Simulation summary

An Ag atom occupying a Ni lattice site (AgNi) (site 2 of 2) in hexagonal Ni<sub>6</sub>ZnSn (P-6m2, no. 187) (1-in-18 replacement) was studied in LDA, where its electronic density of states near the Fermi level (within about 0.4 eV) equals 1.200 states/eV per atom and its largest atomic spin magnetic moment equals 0.100 μ_B.
A neutral C vacancy (VC) (site 3 of 3) in orthorhombic SnSi<sub>5</sub>C<sub>3</sub>Ge<sub>3</sub> (Pmm2, no. 25) (supercell of 48 atoms) was studied in SG4, where its electronic density of states near the Fermi level (within about 0.4 eV) equals 0.180 states/eV per atom.
An Au atom occupying a Mo lattice site (AuMo) in trigonal Mo<sub>2</sub>C (P-31m, no. 162) (Au doping level: 16.7%) was studied in r2SCAN+SOC, where its electronic density of states near the Fermi level (within about 0.4 eV) equals 0.492 states/eV per atom.
Within r2SCAN+D3(BJ)-ATM+SOC, a N atom occupying a S lattice site (NS) (site 3 of 5) in trigonal NbW<sub>3</sub>S<sub>5</sub>Te<sub>3</sub> (P3m1, no. 156) (1-in-15 replacement) (remark: doubtful) is found to have an electronic density of states near the Fermi level (within about 0.4 eV) of 0.359 states/eV per atom.
Within PBEsol, SrHfP2 (R3m) is found to have an electronic density of states near the Fermi level (within about 0.4 eV) of 0.201 states/eV per atom.
orthorhombic Mg<sub>4</sub>La<sub>2</sub>IrCu (Amm2, no. 38) was studied in HSE06, where its electronic density of states near the Fermi level (within about 0.4 eV) equals 0.475 states/eV per atom.
tetragonal W<sub>2</sub>RuNi (P4/mmm, no. 123) was studied in r2SCAN+SOC, where its electronic density of states near the Fermi level (within about 0.4 eV) equals 0.559 states/eV per atom.
A Ga atom occupying a Si lattice site (GaSi) in tetragonal BaCo<sub>2</sub>Si<sub>2</sub> (I4/mmm, no. 139) (1-in-10 replacement) was studied in HSE06, where its electronic density of states near the Fermi level (within about 0.4 eV) equals 0.211 states/eV per atom.
A neutral Ag vacancy (site 1 of 2) in Ag4Zn3 (I4/mmm) (35-atom cell) was studied in HSE06 (remark: doubtful), where its electronic density of states near the Fermi level (within about 0.4 eV) equals 0.251 states/eV per atom.
Within vdW-DF3-opt1, a Mo atom occupying an Al lattice site (MoAl) in CsCl-type RuAl (1-in-16 replacement) is found to have an electronic density of states near the Fermi level (within about 0.4 eV) of 0.714 states/eV per atom.
Within r2SCAN, Sc12FeAl3 (P4/mmm) (remark: doubtful) is found to have an electronic density of states near the Fermi level (within about 0.4 eV) of 0.967 states/eV per atom and a spin polarization near E<sub>F</sub> of 34.31 %.
tetragonal CoNi<sub>5</sub>Ga<sub>2</sub> (I4/mmm, no. 139) was studied in SCAN+rVV10, where its electronic density of states near the Fermi level (within about 0.4 eV) equals 0.706 states/eV per atom, its spin polarization near E<sub>F</sub> equals -60.47 % and its largest atomic spin magnetic moment equals 1.726 μ_B.
A neutral Zr vacancy (VZr) in tetragonal Zr<sub>4</sub>FeGa (P4/mcc, no. 124) (supercell of 24 atoms) was studied in PBEsol, where its electronic density of states near the Fermi level (within about 0.4 eV) equals 1.209 states/eV per atom.
Within PBEsol, a neutral La vacancy (VLa) (next to 2 As, 1 Ge and 3 Te) in triclinic La<sub>6</sub>Ge<sub>2</sub>AsTe<sub>3</sub> (P-1, no. 2) (supercell of 36 atoms) (remark: doubtful: the average over energy may be far from the value at the Fermi level itself, and can even change the other way) is found to have an electronic density of states near the Fermi level (within about 0.4 eV) of 0.394 states/eV per atom.
tetragonal YPt<sub>2</sub>Pd (P4/mmm, no. 123) was studied in SOGGA, where its electronic density of states near the Fermi level (within about 0.4 eV) equals 0.698 states/eV per atom.
Within HSE06, CaCo2In9 (P6/mmm) is found to have an electronic density of states near the Fermi level (within about 0.4 eV) of 0.245 states/eV per atom.